DFT results

| formula | space group | case | functional | V/N [Å3/atom] |
|---|---|---|---|---|
| Ge₃SSe₃Te₂ | No. 156 | under biaxial strain of -2.4% in the (0001) plane | rev-vdW-DF2 | 23.1 |
| Zr₂Pt₂Se₅Te₃ | No. 6 | +1.6% uniaxial deformation along [100] | rev-vdW-DF2 | 24.8 |